Compound  Case  Method  Remark  Transition level above valence band of 4H-SiC (+2/0) [eV]
Si substituting for C close to the interface between SiO2 and 4H-SiC(11-20)  4-fold Si-coordinated site in 4H-SiC, 0.5 Å away from interface 1  HISS  one site in one model; the same calculation in HSE06 missed its lab check  1.07